Q: What does ωB97X-D3(BJ) give for the gas-phase abstraction Ga(C2H5)3 + Cl → Ga(CH3CH)(C2H5)2 + HCl?
A: The d(C-H) for the reacting bond of reactant 1 is 1.11 angstrom, the Mayer bond order of the reacting C-H bond in the first reactant is 0.92, the Ga partial charge in the first reactant (Hirshfeld scheme) is 0.50 e and the Hirshfeld partial charge on C at the reaction center of the first reactant is -0.23 e.

Q: What does r2SCAN give for an arsenic-for-oxygen substitution in baddeleyite (ZrO$_{2}$) (O site, CN = 3 (Zr), d$_{avg}$ = 2.09 Å, M = 0 μB (q = +7), 1 μB (q = +6)) (remark: it has rearranged away from the named sites; one charge is never the lowest (negative U); an unsure charge correction; such values missed their lab check)?
A: The reorganisation energy λ for q = +7, starting at the q = +6 equilibrium geometry is 1.91 eV, the electron–phonon coupling strength (Huang–Rhys factor) in charge state +7, from the geometry of charge state +6 is 55, the ħω_eff, charge state q = +7, along the +7/+6 configuration coordinate is 32 meV, the reorganisation energy λ for q = +6, starting at the q = +7 equilibrium geometry is 1.98 eV, the electron–phonon coupling strength (Huang–Rhys factor) in charge state +6, from the geometry of charge state +7 is 65 and the ħω_eff, charge state q = +6, along the +7/+6 configuration coordinate is 28 meV.